Co2RuIr (space group I-4m2) by r²SCAN → number of electrons in occupied 3d states per Co atom 7.7, Co 3d-band center vs. E<sub>F</sub> (occupied states) -2.71 eV, number of electrons in occupied 4d states per Ru atom 7.3, Ru 4d-band center vs. E<sub>F</sub> (occupied states) -3.30 eV, number of electrons in occupied 5d states per Ir atom 7.9, Ir 5d-band center vs. E<sub>F</sub> (occupied states) -3.76 eV
V3NiRu2 (space group Cmmm) by r²SCAN → number of electrons in occupied 3d states per V atom 3.8, V 3d-band center vs. E<sub>F</sub> (occupied states) -2.62 eV, number of electrons in occupied 3d states per Ni atom 8.7, Ni 3d-band center vs. E<sub>F</sub> (occupied states) -2.90 eV, number of electrons in occupied 4d states per Ru atom 7.3, Ru 4d-band center vs. E<sub>F</sub> (occupied states) -3.51 eV
HfAgGa2 (space group P4/mmm) by r²SCAN → number of electrons in occupied 4p states per Ga atom 2.2, Ga 4p-band center vs. E<sub>F</sub> (occupied states) -3.53 eV
Co<sub>5</sub>P<sub>2</sub>Zr (space group Immm) by r²SCAN → number of electrons in occupied 4d states per Zr atom 3.1, Zr 4d-band center vs. E<sub>F</sub> (occupied states) -2.90 eV, number of electrons in occupied 3d states per Co atom 7.9, Co 3d-band center vs. E<sub>F</sub> (occupied states) -2.06 eV, number of electrons in occupied 3p states per P atom 3.7, P 3p-band center vs. E<sub>F</sub> (occupied states) -5.71 eV
Sc2AgGa3 (space group Fmmm) by r²SCAN → number of electrons in occupied 3d states per Sc atom 1.9, Sc 3d-band center vs. E<sub>F</sub> (occupied states) -1.83 eV, number of electrons in occupied 4d states per Ag atom 9.7, Ag 4d-band center vs. E<sub>F</sub> (occupied states) -5.60 eV, number of electrons in occupied 4s states per Ga atom 1.1, Ga 4s-band center vs. E<sub>F</sub> (occupied states) -7.03 eV
Li<sub>5</sub>S<sub>4</sub>Y (space group Immm) by r²SCAN → number of electrons in occupied 4d states per Y atom 1.9, number of electrons in occupied 3p states per S atom 5.2, occupied S 3p band center relative to the valence band maximum -1.82 eV
F<sub>8</sub>Na<sub>2</sub>U (space group I4/mmm) by r²SCAN → number of electrons in occupied 6d states per U atom 1.3, occupied U 6d band center relative to the valence band maximum -3.12 eV, number of electrons in occupied 5f states per U atom 2.2, occupied U 5f band center relative to the valence band maximum -1.94 eV, number of electrons in occupied 2p states per F atom 5.4, occupied F 2p band center relative to the valence band maximum -1.63 eV
NaNbO<sub>3</sub> (space group Pna2<sub>1</sub>) by r²SCAN → number of electrons in occupied 4d states per Nb atom 2.5, occupied Nb 4d band center relative to the valence band maximum -3.49 eV, number of electrons in occupied 2p states per O atom 4.9, occupied O 2p band center relative to the valence band maximum -2.05 eV
BaPdSn<sub>2</sub>Zn (space group P4/nmm) by r²SCAN → number of electrons in occupied 5p states per Ba atom 6.0, Ba 5p-band center vs. E<sub>F</sub> (occupied states) -13.52 eV, number of electrons in occupied 4d states per Pd atom 9.4, Pd 4d-band center vs. E<sub>F</sub> (occupied states) -3.22 eV, number of electrons in occupied 3d states per Zn atom 10, Zn 3d-band center vs. E<sub>F</sub> (occupied states) -7.38 eV
CoInPtTi (space group F-43m) by r²SCAN → number of electrons in occupied 5s states per In atom 1.2, In 5s-band center vs. E<sub>F</sub> (occupied states) -7.11 eV, number of electrons in occupied 5p states per In atom 2.7, In 5p-band center vs. E<sub>F</sub> (occupied states) -3.77 eV
Br<sub>6</sub>LiSb (space group C2/m) by r2SCAN+rVV10 → number of electrons in occupied 5s states per Sb atom 1.4, occupied Sb 5s band center relative to the valence band maximum -9.75 eV, number of electrons in occupied 5p states per Sb atom 2.4, number of electrons in occupied 4p states per Br atom 5.3, occupied Br 4p band center relative to the valence band maximum -1.35 eV
ScPO<sub>4</sub>·2H<sub>2</sub>O (space group P2<sub>1</sub>/c) by r²SCAN → number of electrons in occupied 3d states per Sc atom 1.1, occupied Sc 3d band center relative to the valence band maximum -3.11 eV, number of electrons in occupied 1s states per H atom 0.3, occupied H 1s band center relative to the valence band maximum -6.63 eV, number of electrons in occupied 3p states per P atom 1.0, occupied P 3p band center relative to the valence band maximum -4.67 eV